First-principles data

According to RPBE on rescaled PBEsol geometries, atomic fluorine adsorbed on the (100) surface of cubic Cu (Fm-3m) ((9 -1 1) vicinal slab, no reconstruction, steps ∥ [011], terraces 11.4 Å across, 1 F/7.6 Å of step, mid-terrace adsorption with 4-fold bonding to terrace Cu) (remark: not checked against measurements) has an energy relative to the most stable terrace site of 0.06 eV. According to PBEsol, atomic hydrogen adsorbed on the (0001) surface of hexagonal Ru (P6_3/mmc) (unreconstructed stepped (01-19) slab, B-type steps (close-packed, triangular microfacet) alternating with A-type, terraces 10.5 Å wide on average, H adatom on an hcp site at the centre of the terrace, 3-fold coordinated by terrace Ru, 8.1 Å of step per adatom) (remark: not checked against measurements) has an energy relative to the most stable terrace site of 0.08 eV.